When TiMo (Cmmm) is calculated with DFT-PBEsol, the density is 7.754 g/cm³, the mean NN distance is 2.641 Å, the cell parameter a is 3.134 Å, the lattice parameter b is 4.623 Å, the unit-cell edge length c is 4.252 Å and the mean distance between the titanium site and the 8 closest atoms is 2.717 Å.
We ran DFT-PBEsol on Hf₃N₂O₃ (Cmcm) (-2.25% uniaxial deformation along [100]) and found that its longest O bond length in the first coordination shell is 2.318 Å and its mean transverse strain ε_trans is 0.800 %.
We ran GW (G₀W₀@PBE) on WMoSeTe₃ (P3m1) (remark: doubtful) and found that its computed bandgap energy is 1.01 eV.
When Hf3Zr2S10 (C2/m) (+2% uniaxial strain along [010]) is calculated with PET-OMat-S+D3(BJ) (machine-learned potential), the mean atomic volume is 21.9 Å3/atom.
We ran DFT-r2SCAN on CaZrSi₂ (Amm2) ((001) biaxial strain, ε = +2%) and found that its electronic density of states at the Fermi level N(EF) is 0.461 states/eV per atom, its average band velocity magnitude at EF is 4.316 10⁵ m/s, its energy difference ΔE with respect to the unstrained lattice is 10.95 meV/atom and its average of the two in-plane principal stresses (tension taken as positive) is 4.217 GPa.
When MgCo6Ga6 (P6/mmm) is calculated with SCAN, the DOS within ~0.4 eV of EF is 0.553 states/eV per atom, the spin polarization P close to the Fermi level is -40.19 % and the largest single-site spin moment (m_max) is 1.512 μ_B.
When WMoSTe3 (P3m1) (-1% uniaxial strain along [11-20]) is calculated with DFT (LDA) (remark: doubtful), the average electron effective mass is 0.50 mₑ.
We ran DFT-r2SCAN on GaAl₇P₈ (Pm) (+1% uniaxial deformation along [010]) and found that its cell parameter a is 6.342 Å, its lattice parameter b is 7.808 Å, its unit-cell edge length c is 6.668 Å, its density is 2.547 g/cm³, its mean NN distance is 2.369 Å and its shortest center-to-vertex distance in the Ga coordination polyhedron is 2.368 Å.
We ran PET-OMAD-S+D3(BJ) (machine-learned potential) on 1T-HfSe₂ and found that its lowest Γ-point phonon frequency excluding acoustic modes (imaginary reported as negative) is 105.7 cm⁻¹.
We ran DFT-PBE on KNiO2 (I-42d) and found that its mean atomic volume is 15.4 Å3/atom.
When In2TeS (Fmmm) (+0.8% uniaxial strain along [001]) is calculated with PET-MAD-S 1.6 (machine-learned potential), the mean atomic volume is 30.1 Å3/atom.
When CuPt-ordered Ga2AsSb (R3m) is calculated with DFT-PBE, the density is 5.195 g/cm³, the mean NN distance is 2.542 Å, the cell parameter a is 4.235 Å, the unit-cell edge length c is 20.75 Å and the mean distance between the gallium site and the 4 closest atoms is 2.595 Å.